## wurtzite AlN [P63mc], N on Al's site, net spin 1 μB at charge -1 and 2 μB at charge -2
DFT-r2SCAN results
remark: this method missed its lab check
double acceptor level (1−/2−) above E$_{v}$: 2.72 eV
double acceptor level (1−/2−) below E$_{c}$: 2.18 eV